Calculated properties

| formula | functional | breaking Ir-C bond distance at the TS [Å] | absolute value of the transition-state imaginary frequency, frozen slab [1/cm] | transition-state net Bader charge of the adsorbate [e] | zero-point energy correction to the forward activation energy [eV] |
|---|---|---|---|---|---|
| transfer of CH₂CCH₂ from adsorbed Ir(CH₂CCH₂) to the Ir(211) surface, leaving an Ir adatom | rev-vdW-DF2 | 2.74 | 243 | -0.20 | 0.00 |